Computed values

SrAg6F8 (space group R-3) was studied in hybrid DFT (HSE06), where its calculated widest DOS gap near the Fermi level EF equals 2.302 eV and its calculated HOMO-LUMO gap equals 2.302 eV.
Within SCAN+rVV10, neutral selenium on the platinum site (next to 6 Se) in SnPt2SSe5 (space group P3m1, trigonal) (36-atom cell) is found to have a calculated widest DOS gap near the Fermi level EF of 0.235 eV and a calculated HOMO-LUMO gap of 0.235 eV.